## H2 K2 Te1 in #15
AM05 results
arithmetic mean of the Voigt and Reuss shear moduli: 6.71 GPa
VRH Young's modulus: 17.24 GPa
VRH Poisson's ratio: 0.285
polycrystalline P-wave velocity: 3.002 km s⁻¹
transverse elastic wave velocity in the polycrystal: 1.645 km s⁻¹